Calculated properties

Mn6RuPd (Pm-3), in the unit cell of V6RuPd
functional: OFR2
remark: doubtful
density of states within about 0.2 eV of the Fermi level: 1.646 states/eV per atom
spin polarisation near the Fermi level: 30.02 %
largest spin moment on one atom: 2.589 μB

TaPdNi2 (P4/mmm)
functional: r²SCAN
density of states within about 0.2 eV of the Fermi level: 1.110 states/eV per atom
mean Fermi velocity: 2.191 10⁵ m/s
elastic constant C11: 350.5 GPa
elastic constant C12: 140.8 GPa
elastic constant C13: 205.8 GPa
elastic constant C33: 283.9 GPa

Cr7Ge (Pm-3), (111)-plane biaxial strain: +2%, cell clamped out of plane
functional: LDA
density of states within about 0.2 eV of the Fermi level: 1.008 states/eV per atom

Hf2Zr3N4 (P-3m1)
functional: rVV10
remark: doubtful
density of states within about 0.2 eV of the Fermi level: 0.436 states/eV per atom